Simulation summary

- V_O near the a-ZrO₂/a-SiO₂ interface, 4.1 Å into the amorphous SiO2 from interface 2, at a site bonded to 2 Si: TASK (remark: one site in one model; not converged with the cell's size; the same calculation in HSE06 missed its lab check) effective U for charge state +1 -1.46 eV
- clean Ru(0001) surface, gain peak (mostly the C-H stretch of CH3 bonded to C; the lower in wavenumber of 2 such) in the infrared difference spectrum (after less before, reacting groups only, field normal to the surface, 20 cm-1 line width) of the step Cu(acac)2 → Cu(acac)* + acac*, 1.0 nm² cell: r2SCAN+rVV10 (remark: not checked against measurements; the product may have lower forms) per-cell gain in infrared absorption intensity, given as that of one equally tall line 1.1 km/mol
- the third intermediate in the aqueous cleavage of the Si-N bond of SiF3-NHSi(OH)3 (a cluster model of silicon nitride) by water (helped by H3PO4), 3 further explicit waters, etchant at 1 mol/L, associative path; at this point: adduct: B3LYP-D4/C-PCM Si–N distance to the leaving group 1.939 Å
- tungsten substituting for zinc together with added hydrogen near the amorphous Al₂O₃/amorphous InGaZn₄O₇ interface, 0.0 Å into the amorphous Al2O3 from interface 1: HSE06 hybrid DFT (remark: one site in one model; includes a wider rearrangement of the stack; not checked against measurements) E_bind of H (isolated-atom reference, positive = stable against loss of the atom), same charge +2 with and without the atom 2.27 eV
- HfZrO4 (Pc), Co on Hf's site, polar orthorhombic phase, Hf and Zr in alternate (001) planes, charge 0, spin 5/2, about C1 symmetry, nucleus: O with 1 Co at 2.09 Å, 1 Hf at 2.10 Å and 2 Zr at 2.12 to 2.23 Å, 2.09 Å from the atom with the most spin: HSE06 hybrid DFT (remark: a lower, rearranged state exists) p-orbital spin population in the atom's PAW sphere 0.090 electrons
- InN (space group P6_3mc) doped with 8.9×10²⁰ cm⁻³ of Se replacing 2.78% of the N atoms, periodic array of neutral dopants, at the undoped r2SCAN lattice, no spin-orbit coupling: r2SCAN meta-GGA (remark: the same calculation in HSE06 missed its lab check) εF − εv 1.659 eV, increase in the optical absorption threshold energy 1.750 eV, conduction-electron optical mass m_opt 0.426 m_e, intraband plasma frequency 1.70 eV
- VN (No. 187), vacancy-assisted Al migration, starting from Al on N's site and a vacancy of N, whose lowest pair has Al moved to V's site: PBEsol on r2SCAN geometries (remark: not checked against measurements; a structure wasn't relaxed in its final electronic state; the host rearranges differently round the pair and the lone vacancy) impurity–vacancy binding energy (positive if attractive) 0.73 eV
- α-quartz SiO₂ (No. 154), oxygen divacancy, net spin 0 μB at charge +2 and 1 μB at charge +1: HSE06 hybrid DFT (remark: one charge is never the lowest (negative U); an unsure charge correction) mass-weighted lattice relaxation ΔQ between the +2 and +1 charge states 3.26 amu^½ Å, peak atomic displacement for the +2/+1 charge-state pair 0.54 Å
- InAlP₂ (space group P-4m2) in which Cd replaces 6.25% of the Al atoms (6.8×10²⁰ cm⁻³), ordered alloy, periodic array of neutral dopants, at the undoped r2SCAN lattice: r2SCAN meta-GGA (remark: not checked against measurements) direction-averaged linear strain of the lattice at zero stress 0.225 %, stress-free strain along c 0.248 %, eigenstrain perpendicular to the c axis 0.214 %, (Δa/a)/N_dopant 3.31 Å^3, computed change in Eg due only to the lattice strain from the dopants 0.011 eV
- amorphous In-Ga oxide (In:Ga = 1:5), O atom (neighbours Ga at 1.86 Å (which has 4 O), Ga at 1.92 Å (5 O), In at 2.12 Å (5 O); 3.59 Å from the defect) at an O vacancy (charge 0; the missing O was bonded to 1 In and 2 Ga; nearest metals Ga at 1.5 Å, In at 1.8 Å, Ga at 2.3 Å, Ga at 3.2 Å and Ga at 3.4 Å): r2SCAN with a full core hole (remark: such values missed their lab check; a learned potential made the glass) O K-edge NEXAFS onset shift referenced to the same atom without the defect -0.26 eV, O K-edge NEXAFS centroid shift referenced to the same atom without the defect 0.27 eV
- non-crystalline In–Ga–Zn oxide with [In]:[Ga]:[Zn] = 5:1:6, O atom (bonded to 1 In and 3 Zn; 2.11 Å from the defect) at interstitial H (charge +1; as a hydroxyl; nearest metals Zn at 2.5 Å, Zn at 2.5 Å, Zn at 2.5 Å, Zn at 2.6 Å and Zn at 2.8 Å): HSE06 on r2SCAN geometries (remark: such values missed their lab check; a learned potential made the glass; includes a lasting rearrangement of the glass) ¹⁷O C_Q -2.15 MHz
- O interstitial in amorphous In-Ga-O (In:Ga = 2:1), mean over sites: HSE06 (relaxed in HSE06) + transition-state theory with r2SCAN prefactors (remark: a learned potential made the glass; not checked against measurements; it may sooner change its charge at some sites; a lower hop is often missed) lg of the lowest-barrier migration-hop rate of the surplus oxide ion in s⁻¹, charge -2, at 100 °C 2.3, lg of the lowest-barrier migration-hop rate of the surplus oxide ion in s⁻¹, charge -2, at 250 °C 5.4, lg of the lowest-barrier migration-hop rate of the surplus oxide ion in s⁻¹, charge -2, at 400 °C 7.1
- aqueous reaction of water with the SiCN model cluster Si(CH₃)₂(NH₂)-NHSiH₃ that breaks the Si–N bond, 3 further explicit waters, in pure water, associative path: PBE0-D3(BJ)/SMD//B3LYP-D4 (remark: this method missed its lab check; no saddle was found, so a constrained structure stands in for it) activation free energy from the separated reactants to the first transition state (Si–O bond formation) at 25 °C 79.5 kJ mol⁻¹
- bixbyite In2O3 (Ia-3), Zn on In's site next to interstitial F, charge -1, spin 1/2, on the In site with 6 O at a mean 2.18 Å, about C1 symmetry, nucleus: O with 3 In at 2.11 to 2.17 Å and 1 Zn at 2.28 Å, 2.63 Å from the atom with the most spin: DD-PBE0 on HSE06 geometries (remark: the sign means little, as η is near 1) ¹⁷O NQCC 1.35 MHz
- wurtzite CdSe (No. 186), interstitial Au atom: DD-RSH-CAM (remark: a lower state may be missing; a further charge may be stable; this method missed its lab check) highest stable defect charge state 1 e, q_min (lowest stable charge state) 0.00 e
- clean Mo(110) surface, band of the C-H stretch of CH2 bonded to three Mo (the higher in wavenumber of 2 such; one mode per cell) at the reacting site after the step Me* → CH2* + H* (earlier: Me is adsorbed alone), 1.1 nm² cell: DFT (PBEsol) (remark: not checked against measurements; the product may have lower forms) infrared intensity per cell for polarization perpendicular to the surface 2.5 km/mol
- alpha-Al₂O₃, Ge atom occupying an Al lattice site paired with a C atom occupying an Al lattice site, charge +1, spin 1/2, about C3 symmetry, nucleus: Al with 6 O at 1.82 to 2.16 Å, 2.99 Å from the atom with the most spin, mean of 3 alike: r2SCAN on HSE06 geometries e²qQ/h of ²⁷Al 4.82 MHz, local spin population from Voronoi analysis 0.003 electrons
- RhSi (No. 62), Pt hopping between interstitial positions, axes b < a < c: PBEsol on r2SCAN geometries (remark: not checked against measurements) Em along [010] 0.86 eV, 3D migration barrier 2.25 eV, formation energy of the highest transition state for Pt migration, referenced to bulk Pt 3.66 eV, true interstitial energy above the ground-state configuration on a host lattice site 0.33 eV, migration barrier for purely interstitial diffusion, without occupying a host lattice site 1.50 eV
- melt-quenched amorphous InGaZnO₄ (quench rate 3 K/ps), In atom (bonded to 4 O and 1 H; to 5 O without the defect; 2.02 Å from the defect) at an O vacancy holding two H (charge +2; as one H on metal and a hydroxyl; the missing O was bonded to 2 In and 2 Zn; nearest metals In at 2.1 Å, In at 2.1 Å, Zn at 2.2 Å, Zn at 2.5 Å and Ga at 3.4 Å): r2SCAN meta-GGA (remark: such values missed their lab check, which had only other elements; a learned potential made the glass) ¹¹⁵In C_Q -264 MHz, EFG asymmetry parameter η 0.51
- anatase TiO2 (I41/amd) with Cl on 1.56% of the O sites (9.1×10²⁰ cm⁻³), periodic array of neutral dopants, at the undoped r2SCAN lattice, site symmetry m, no spin-orbit coupling: r2SCAN meta-GGA (remark: the same calculation in HSE06 missed its lab check; another form is close in energy, and other methods may prefer it) optical effective mass for E ∥ c (pure host, rigid bands, equal electron count) 6.14 m_e, optical mass tensor component normal to c for undoped host bands rigidly filled to the same electron density 0.615 m_e
- Al(111) clean surface, reaction H2 → H* + H* (dissociative adsorption), 1.10 nm² cell: RPBE//r2SCAN+rVV10 (remark: r2SCAN+rVV10 missed its lab check on barriers) energy barrier measured from the adsorbed state 1.20 eV, saddle-point energy relative to the separated reactants 1.21 eV, reverse reaction barrier 0.54 eV
- non-crystalline In–Ga–Zn oxide with [In]:[Ga]:[Zn] = 1:3:2, O atom (bonded to 1 In, 2 Ga and 1 Zn; 3.58 Å from the defect) at an O vacancy (charge +2; the missing O was bonded to 3 Ga and 1 Zn; nearest metals Ga at 2.1 Å, Ga at 2.3 Å, Ga at 2.3 Å, Zn at 2.4 Å and Ga at 3.0 Å): r2SCAN meta-GGA (remark: not checked against measurements; a learned potential made the glass; without the cell's charged background, about 0.2 eV higher per unit of positive charge; with the core hole its sign may differ) ΔEB(O 1s, initial state) with respect to the pristine-film O average -0.07 eV, O 1s binding energy shift in the initial-state approximation, relative to the same atom without the defect 0.07 eV
- Ga₂O₃ (No. 167), corundum-type structure, in shear on (0001) along [1-100], other stresses relaxed: DFT (PBEsol) true shear stress τ at γ = 21% 9.54 GPa, true shear stress τ at γ = 24.5% 9.42 GPa, true shear stress τ at γ = 28% 9.14 GPa
- HfO₂(-111) (monoclinic phase, bare surface), ligand transfer O* + CH3COCl → O-CO(CH3)* + Cl*, which hands Cl to a top Hf atom (originally bonded to 6 O), 1.31 nm² cell: ωB97M-V//r2SCAN+rVV10 (remark: not checked against measurements) adsorption energy before reaction (negative if bound) -1.21 eV, energy change from the separated reactants to the product -3.14 eV
- Si (Fd-3m), Zr on Si's site at the perfect screw dislocation, Burgers vector 1/2⟨110⟩, line along ⟨110⟩, core structure: glide set, reconstructed with a double period, one defect per 15.4 Å of line: HSE06 on r2SCAN geometries (remark: the same calculation in r2SCAN missed its lab check) defect–dislocation binding energy for q = 0, positive for attraction 1.96 eV
- cyclo[C(CH₂)CHCHCHCH]_ad + O_ad → cyclo[C(CH)CHCHCHCH]_ad + OH_ad on the (100) surface of Rh: optB88-vdW//rev-vdW-DF2 (remark: the same calculation in rev-vdW-DF2 missed its lab check) Ea relative to separately adsorbed reactants 1.52 eV
- ZrCl₃ adsorbate on D0₂₃-type ZrAl₃(110), Al termination: RPBE//rev-vdW-DF2 (remark: the same calculation in rev-vdW-DF2 missed its lab check) Ead (negative = bound) -1.82 eV, formation energy w.r.t. Zr(s) + HCl(g) + H₂(g) -4.74 eV
- ZrSi₂ (No. 63), La atom occupying a Si lattice site, the lowest of the inequivalent sites, rich limits set by the pure elements or spontaneous vacancies, ignoring other compounds: optB86b-vdW on r2SCAN geometries (remark: not checked against measurements) dissolution energy of La from bulk La (Zr-rich) 2.34 eV, dissolution energy of La from bulk La (Si-rich) 3.35 eV
- NiCl₂* → NiCl* + Cl* on Ni/Si-terminated NiSi(111) with 3.5 preadsorbed N(CH₃)₂ per nm², 1.16 nm² cell: harmonic transition-state theory on r2SCAN+rVV10//rev-vdW-DF2 (remark: the same calculation in rev-vdW-DF2 missed its lab check on clean surfaces' barriers; the layer rearranges into a higher form than its reference, and a lower one may exist; it may split as it lands) log10 of the forward rate coefficient in s⁻¹ at 200 °C 6.1, log10 of the forward rate coefficient in s⁻¹ at 300 °C 7.2, log10 of the forward rate coefficient in s⁻¹ at 400 °C 8.0
- the gas-phase addition Mo((CH3)3CN)2Cl2 + BCl3 → Mo(BCl2NC(CH3)3)((CH3)3CN)Cl3: PW6B95-D3(BJ)//ωB97X-D3(BJ) (remark: not checked against measurements) activation enthalpy ΔH‡ at 298 K for the singlet pathway from isolated reactants 3.3 kJ mol⁻¹
- first intermediate in the aqueous cleavage of the Si-O bond of SiF3-OSi(OH)3 (a cluster model of SiO2) by water (helped by F⁻), 3 further explicit waters, etchant at 1 mol/L, associative path; at this point: adduct: ωB97M-V/SMD//B3LYP-D4 Wiberg bond index of the Si–O bond to the leaving group 0.67, partial charge on the central Si from IAO population analysis 2.00 e, intrinsic atomic orbital (IAO) charge of the departing oxygen -1.03 e
- GaSe-type Ga₂SSe bilayer in AbbA BccB stacking with the layers facing each other through their S planes, each layer S-Ga-Ga-Se from the interface outward, sites lettered from the bottom, anions in capitals: optB86b-vdW (remark: not checked against measurements) VBM relative to the vacuum level above -5.749 eV, conduction band edge Ec relative to the vacuum level on the upper side -3.999 eV